Calculated properties

1. monoclinic Sb3AsTe6 in Cm: r2SCAN+D4 calculated EP at the smallest direct gap 1.34 eV
2. monoclinic CdZn2Se3 in Cc: r2SCAN calculated EP at the smallest direct gap 11.91 eV
3. tetragonal CaSiP2 in I-42d: r2SCAN calculated EP at the smallest direct gap 0.00 eV
4. RbSb in P212121: r2SCAN calculated EP at the smallest direct gap 0.76 eV
5. hexagonal BiTa7O19 in P-6c2: r2SCAN calculated EP at the smallest direct gap 0.16 eV
6. orthorhombic TeO2 in P212121: r2SCAN+rVV10 calculated EP at the smallest direct gap 1.08 eV, calculated blueshift of the optical absorption onset from the electronic band gap 0.12 eV
7. chalcopyrite ZnSiAs2 in I-42d, gap: HSE06, wavelength: 589, thickness: 500: r2SCAN calculated EP at the smallest direct gap 0.00 eV
8. rutile TiO2: r2SCAN calculated EP at the smallest direct gap 0.00 eV
9. orthorhombic InAl2N3 in Cmc21, gap: HSE06, wavelength: 589, thickness: 500: r2SCAN calculated EP at the smallest direct gap 3.01 eV
10. monoclinic ordered In0.25Ga0.75N in Cm: r2SCAN calculated EP at the smallest direct gap 2.71 eV
11. tetragonal BeAl2SiN4 in I-42m: r2SCAN+rVV10 calculated EP at the smallest direct gap 0.00 eV
12. InSbS4 in P2/m, gap: HSE06, wavelength: 589, thickness: 500: r2SCAN calculated EP at the smallest direct gap 0.00 eV
13. rhombohedral NaTaN2 in R-3m, gap: HSE06, wavelength: 589, thickness: 500: r2SCAN calculated EP at the smallest direct gap 3.93 eV
14. Ag2CdSiTe4 in I-42m: r2SCAN+rVV10 calculated EP at the smallest direct gap 3.93 eV
15. rhombohedral Mg3MoO6 in R-3: r2SCAN calculated EP at the smallest direct gap 0.00 eV
16. tetragonal Zn3BeS4 in I-42m: r2SCAN calculated EP at the smallest direct gap 7.50 eV
17. tetragonal ordered Mg0.2Cd0.8S in I-4: r2SCAN calculated EP at the smallest direct gap 8.55 eV
18. cubic ordered Mg0.75Zn0.25Te in P-43m: r2SCAN+rVV10 calculated EP at the smallest direct gap 8.18 eV
19. scheelite-type CaMoO4 in I41/a: r2SCAN calculated EP at the smallest direct gap 0.00 eV
20. CuV2O6 in P-1: r2SCAN+U calculated EP at the smallest direct gap 0.10 eV, calculated blueshift of the optical absorption onset from the electronic band gap 0.49 eV, optical anisotropy Δn (589 nm) 0.361, refractive index n (λ = 589 nm) 2.62
21. orthorhombic Y2W3O12: r2SCAN calculated EP at the smallest direct gap 0.16 eV
22. Cd2TeS in P3m1: r2SCAN calculated EP at the smallest direct gap 1.47 eV
23. AgBiW2O8 in C2/m: r2SCAN calculated EP at the smallest direct gap 0.17 eV
24. rhombohedral BaCa2(AsO4)2 in R-3, gap: HSE06, wavelength: 589, thickness: 500: r2SCAN calculated EP at the smallest direct gap 4.09 eV
25. chalcopyrite CuBSe2, gap: HSE06, wavelength: 589, thickness: 500: r2SCAN+rVV10 calculated EP at the smallest direct gap 0.00 eV
26. pyrochlore Y2Ge2O7: r2SCAN calculated EP at the smallest direct gap 0.00 eV
27. monoclinic Sr2Hf3O8 in C2/m, gap: HSE06, wavelength: 589, thickness: 500: r2SCAN calculated EP at the smallest direct gap 0.33 eV
28. trigonal GaGeO3 in P-31m, gap: HSE06, wavelength: 220, thickness: 500: r2SCAN calculated EP at the smallest direct gap 3.84 eV
29. hexagonal K3Mo2Br9 in P63/m: r2SCAN+U+rVV10 calculated EP at the smallest direct gap 0.00 eV, calculated blueshift of the optical absorption onset from the electronic band gap 0.25 eV
30. monoclinic BaGeS3 in P21/c, gap: HSE06, wavelength: 589, thickness: 500: r2SCAN calculated EP at the smallest direct gap 0.04 eV
31. CuMg2V2O8 in P21/c: r2SCAN+U calculated EP at the smallest direct gap 0.00 eV, calculated blueshift of the optical absorption onset from the electronic band gap 0.33 eV, optical anisotropy Δn (589 nm) 0.173, refractive index n (λ = 589 nm) 2.35
32. triclinic BaGa2GeS6 in P1: r2SCAN calculated EP at the smallest direct gap 0.38 eV